Task: estimate the PBEsol on HSE06 geometries result for Au_Ga in GaN (charge -1, spin 1/2, about C3v symmetry, nucleus: N with 3 Ga at 1.88 to 1.90 Å and 1 Au at 2.22 Å, 2.22 Å from the atom with the most spin, mean of 3 alike).
Answer: isotropic part of the nitrogen-14 hyperfine tensor 2.18 MHz, ¹⁴N anisotropic hyperfine constant b (A∥ = a + 2b) 3.10 MHz, ¹⁴N nuclear quadrupole coupling constant 0.59 MHz and Voronoi spin population of the atom 0.062 electrons

Q: What does DD-PBE0 on HSE06 geometries give for Ge on Al's site next to interstitial N in wurtzite AlN [P63mc] (charge +1, spin 1/2, about Cs symmetry, nucleus: N with 4 Al at 1.85 to 1.91 Å, 3.64 Å from the atom with the most spin, mean of 2 alike)?
A: The isotropic part of the nitrogen-14 hyperfine tensor is 3.90 MHz, the ¹⁴N anisotropic hyperfine constant b (A∥ = a + 2b) is 1.49 MHz, the ¹⁴N nuclear quadrupole coupling constant is -0.66 MHz and the Voronoi spin population of the atom is 0.025 electrons.

Task: estimate the DD-PBE0 on HSE06 geometries result for the C_N-Mg_B complex in c-BN (charge +1, spin 1/2, about C1 symmetry, nucleus: N with 3 B at 1.50 to 1.52 Å and 1 Mg at 1.86 Å, 2.91 Å from the atom with the most spin) (remark: probably depends on the cell's size).
Answer: isotropic part of the nitrogen-14 hyperfine tensor 2.32 MHz, ¹⁴N anisotropic hyperfine constant b (A∥ = a + 2b) 3.83 MHz, ¹⁴N nuclear quadrupole coupling constant -2.53 MHz and Voronoi spin population of the atom 0.063 electrons

Task: estimate the PBEsol on HSE06 geometries result for B on Si's site next to N on O's site in Si2N2O [Cmc21] (charge 0, spin 1, about C1 symmetry, nucleus: N with 3 Si at 1.71 to 1.73 Å, 2.79 Å from the atom with the most spin).
Answer: isotropic part of the nitrogen-14 hyperfine tensor 2.57 MHz, ¹⁴N anisotropic hyperfine constant b (A∥ = a + 2b) 1.38 MHz, ¹⁴N nuclear quadrupole coupling constant -1.93 MHz and Voronoi spin population of the atom 0.052 electrons

Q: What does hybrid DFT (HSE06) give for Rh_Si in beta-N4Si3 (charge -1, spin 1, about C1 symmetry, nucleus: N with 2 Si at 1.66 Å and 1 Rh at 1.99 Å, 1.99 Å from the atom with the most spin)?
A: The isotropic part of the nitrogen-14 hyperfine tensor is 6.82 MHz, the ¹⁴N anisotropic hyperfine constant b (A∥ = a + 2b) is 2.87 MHz, the ¹⁴N nuclear quadrupole coupling constant is -1.65 MHz, the η_Q is 0.30, the Voronoi spin population of the atom is 0.134 electrons and the PAW-sphere s spin population of the atom is 0.006 electrons.

Task: estimate the DD-PBE0 on HSE06 geometries result for the F_O-N_O complex in hexagonal La2O3 [P-3m1, No. 164] (charge -1, spin 1/2, on the O site with 6 La at a mean 2.73 Å and the O site with 4 La at a mean 2.39 Å, about Cs symmetry, nucleus: N with 4 La at 2.30 to 2.40 Å, part of the defect, 4.63 Å from the atom with the most spin) (remark: this charge is never the stable one; the defect's images may have set the spin's place).
Answer: isotropic part of the nitrogen-14 hyperfine tensor 0.62 MHz, ¹⁴N anisotropic hyperfine constant b (A∥ = a + 2b) 1.74 MHz, ¹⁴N nuclear quadrupole coupling constant 0.93 MHz and Voronoi spin population of the atom 0.060 electrons

Task: estimate the hybrid DFT (HSE06) result for the N_O-S_O complex in α-quartz O2Si [P3221, No. 154] (charge 0, spin 1/2, about C1 symmetry, nucleus: N with 2 Si at 1.68 to 1.69 Å, part of the defect and with the most spin).
Answer: isotropic part of the nitrogen-14 hyperfine tensor 22.1 MHz, ¹⁴N anisotropic hyperfine constant b (A∥ = a + 2b) 35.9 MHz, ¹⁴N nuclear quadrupole coupling constant 4.93 MHz, η_Q 0.57, Voronoi spin population of the atom 0.756 electrons and PAW-sphere s spin population of the atom 0.017 electrons

Task: estimate the PBEsol on HSE06 geometries result for N on O's site next to Ti on In's site in bixbyite In2O3 [Ia-3] (charge +1, spin 1/2, on the In site with 6 O at a mean 2.19 Å, about C1 symmetry, nucleus: N with 1 Ti at 2.02 Å and 3 In at 2.21 to 2.50 Å, part of the defect and with the most spin) (remark: this charge is never the stable one).
Answer: isotropic part of the nitrogen-14 hyperfine tensor 18.1 MHz, ¹⁴N anisotropic hyperfine constant b (A∥ = a + 2b) 30.7 MHz, ¹⁴N nuclear quadrupole coupling constant 4.23 MHz and Voronoi spin population of the atom 0.705 electrons